amorphous SiO2 with 4.1 OH per nm², etch step (*O)3SiF + HCl(g) + NH3(g) → (*O)2SiClF + *OH + NH3(g) (HCl breaking the Si-O back bond, with NH3 as the proton's relay), at the Si that starts bonded to F at 1.58, O at 1.60, O at 1.61 and O at 1.63 Å, whose 1.63 Å bond breaks, 1.45 nm² cell | HSE06-D3(BJ)//r2SCAN+rVV10 (remark: not checked against measurements; a proton is already shared or passed in the adsorbed state; one patch of a glass that a learned potential made; one site of one small amorphous model; the reference surface relaxed to a lower form; the surface is metastable, as it has a lower form) | E(slab with both reactants co-adsorbed) − E(slab) − ΣE(isolated molecules): -1.67 eV